Calculated properties

1. amorphous Ga-Zn oxide (Ga:Zn = 2:1), Ga atom (bonded to 4 O; 2.51 Å from the defect) at interstitial H (charge +1; as a hydroxyl; nearest metals Ga at 2.5 Å, Zn at 2.6 Å, Ga at 3.2 Å, Zn at 3.3 Å and Ga at 3.3 Å): LAK on r²SCAN geometries (remark: such values missed their lab check; a learned potential made the glass; includes a lasting rearrangement of the glass) C_Q(⁷¹Ga) -13.7 MHz